Computed values

Task: estimate the RPBE on rescaled rev-vdW-DF2 geometries result for a substitutional Ir impurity at a lattice site 3.0 Å beneath the (10-10) surface of Ru (remark: the same calculation in rev-vdW-DF2 missed its lab check on pure metals).
Answer: energy to replace one ruthenium atom with iridium using the elemental solids as reservoirs -0.13 eV and energy of the impurity at this site relative to the same kind of site 4.6 Å deep (negative means more stable here) 0.11 eV

Task: estimate the PBEsol on r²SCAN geometries result for Sn substituting for W in amorphous W64B20N16 (unweighted average over sites) (remark: not checked against measurements; a learned potential made the glass).
Answer: energy of substitution with Sn and W chemical potentials taken from the bulk elements 2.36 eV